Simulation summary

−2%-strained Pt/Rh(111) surface at 10000 Pa and 150 °C | RPBE (remark: counted from water less hydrogen) | energy of oxygen in the adsorbed state: 2.13 eV
Os(0001) at 160 °C and 100 Pa | VASP (RPBE) (remark: counted from water less hydrogen) | energy of oxygen in the adsorbed state: 0.07 eV